{"compound": "BaPbLaPO6", "space_group": "F-43m", "system": "+1% biaxial strain in the (001) plane", "method": "DFT-PBEsol", "theoretical density [g/cm^3]": 7.431, "⟨dNN⟩ [angstrom]": 2.027, "minimum first-shell distance around P [angstrom]": 1.722, "longest P–X distance (X = first-shell neighbor) [angstrom]": 1.749, "εzz (z normal to the (001) plane) [%]": -0.678}
{"compound": "MgZnIn₄O₈", "space_group": "F-43m", "system": "-1% biaxial strain in the (001) plane", "method": "DFT-PBE", "theoretical density [g/cm^3]": 6.118, "⟨dNN⟩ [angstrom]": 2.088, "minimum first-shell distance around Mg [angstrom]": 2.042, "longest Mg–X distance (X = first-shell neighbor) [angstrom]": 2.042, "εzz (z normal to the (001) plane) [%]": 1.070}
{"compound": "SnGeSb₄Se₈", "space_group": "P1", "method": "DFT-PBE", "theoretical density [g/cm^3]": 5.162, "⟨dNN⟩ [angstrom]": 2.640, "lattice parameter along the a axis [angstrom]": 5.923, "lattice parameter b [angstrom]": 7.000, "unit cell dimension c [angstrom]": 11.37, "mean distance between the Se site and its first-shell neighbors [angstrom]": 2.942}
{"compound": "TiZrSi2O8", "space_group": "I-4m2", "method": "DFT-PBEsol", "theoretical density [g/cm^3]": 4.326, "⟨dNN⟩ [angstrom]": 1.703, "lattice parameter along the a axis [angstrom]": 6.471, "unit cell dimension c [angstrom]": 5.926, "average distance from the Ti site to its 8 nearest neighbors [angstrom]": 2.116}